Simulation summary

## SnZnCa (P63mc)
PET-MAD-S 1.6 (machine-learned potential) results
lowest ω_opt(Γ) (< 0 if imaginary): 87.58 1/cm

## Ta6C5 (C2/m)
r2SCAN+SOC results
formation energy per atom: -0.76 eV per atom

## Ca3SrGe4 (Cm), +1% uniaxial strain along [100]
GGA-PBEsol results
V/N: 25.2 Å³/atom

## wurtzite beryllium telluride (P63mc), +2.4% biaxial strain in the (0001) plane
N12-SX results
calculated E_gap: 2.91 eV
lab value: unstrained BeTe (zinc blende, F-43m): band gap 2.8 eV (300 K, indirect, optical reflection)

## HgBeS2 (Pmc21)
r2SCAN+D4 results
static dielectric constant κ: 13.0

## HfSiGe2O8 (P2/m)
DD-r2SCANH results
calculated lowest direct band-gap energy E_dir: 4.803 eV

## ZrTiSi2O8 (C222)
HSE results
calculated lowest direct band-gap energy E_dir: 3.904 eV

## CrTa3 (P4/mmm)
HSE results
remark: without LO-TO splitting
highest Γ-point phonon frequency: 275 1/cm